Computed values

Formula & Symmetry & System & Method & Remark & Result \\
\hline
Zn4SeS3 & P-43m & Sn on Se's site, an ordered alloy & DD-RSH-CAM & - & ε(1−/2−) − E_v 3.21 eV; E_c − ε(1−/2−) 0.50 eV \\
amorphous Ta3N5 with one added W atom & - & defect charge +4, E_F at mid-gap, mean over cells (lowest-energy site in each) & PBEsol on r2SCAN geometries & not checked against measurements; a learned potential made the glass; charge or spin leaves the guest in some cells; the glass settled further in some cells; an electronic state is unsure; this method may prefer other sites & solution energy with bulk tungsten as the reference state -3.56 eV; solution energy relative to a free W atom -12.71 eV \\
wurtzite AlN & P63mc & S on N's site next to S on N's site, in its lowest form at each charge & hybrid DFT (HSE06) & not checked against measurements & relaxation volume for q = -1, E_F at the VBM 31.7 Å3; relaxation volume in charge state -1 with the Fermi level at the conduction band minimum 24.7 Å3; strain derivative of the defect formation energy, dE_f/dε, for biaxial tension in the (001) plane, q = -1, E_F at the VBM -633 meV/%; strain sensitivity of the defect formation energy under [100] uniaxial tensile stress, signed minimum over orientations (q = -1, Fermi level at VBM) -241 meV/%; upper limit over orientations of the formation energy vs. tensile strain slope, uniaxial stress along [100], charge -1, Fermi energy at the valence band edge -192 meV/% \\
polar orthorhombic (Pca21) HfO2 with Gd on 6.25% of the cation sites and compensating vacancies on 1.56% of the O sites & - & clamped to the polar phase's (111) plane at -3% biaxial strain, in its own lowest orientation, one quasi-random Hf30Gd2O63 cell & DFT (LDA) & not checked against measurements & energy difference from the polar Pca2_1 film, E − E_film(Pca2_1) -2.8 meV per formula unit \\
CH2 adsorbed on the (110) face of molybdenum with an existing adlayer of 2.3 acac/nm² & - & 1.75 nm² cell, acac: acetylacetonate & optB88-vdW//rev-vdW-DF2 & the same calculation in rev-vdW-DF2 missed its lab check on clean surfaces; the layer rearranges into a lower form than its reference; the clean surface's cell may differ in width & change in adsorption energy relative to the clean surface (positive = weaker binding) 0.25 eV \\
C_2O≡Si• center near the SiO2/3C-SiC(001) interface & - & 0.8 Å into the 3C-SiC from interface 1, total charge +1, reaction: Si-H + H on an anion → bare Si + H2 & r2SCAN + harmonic transition-state theory & one path at one site in one model; a higher saddle may be missing; only H's modes are counted; no tunnelling; the same calculation in HSE06 missed its lab check & hydrogen-to-deuterium isotope effect on the forward reaction rate at 125 °C 2.8; hydrogen-to-deuterium isotope effect on the forward reaction rate at 400 °C 1.8; reverse H/D kinetic isotope effect at 125 °C 1.0; reverse H/D kinetic isotope effect at 400 °C 1.2 \\
α-cristobalite SiO2(101) with 4.9 single silanols per nm² & - & reaction O-Mn(C5H5)* + H2O + H2O → O-Mn(OH)* + CpH + H2O (co-reactant's ligand exchange; following O-H* + MnCp2 → O-Mn(C5H5)* + CpH; the grafted Mn is bonded to one O and one OH of the surface), 1.63 nm² cell & transition-state theory on ωB97M-V//r2SCAN+rVV10 & r2SCAN+rVV10 missed its lab check on barriers; a higher saddle may lie on the way; a second program differs on some of this step's energies; the products lie above the transition state; the reference surface isn't in its lowest form; the reference surface relaxed to a lower form & log10(k/s⁻¹) from the adsorbed state at 100 °C -6.9; log10(k/s⁻¹) from the adsorbed state at 200 °C -2.8; log10(k/s⁻¹) from the adsorbed state at 300 °C -0.1; log10(k/s⁻¹) from the adsorbed state at 400 °C 1.8 \\
Si(110):H (one H per top Si atom) plus 4.8 nm⁻² of extra H & - & recoil ejection of H from the surface, H recoil perpendicular to and away from the surface, outermost site, 1 H–Si surface bond, cell area 1.25 nm², 0 K & PBEsol on r2SCAN geometries & the same calculation in r2SCAN missed its lab check on differences between elements' cohesive energies & ΔE for removal of neutral H to infinity (all atoms frozen) 3.84 eV \\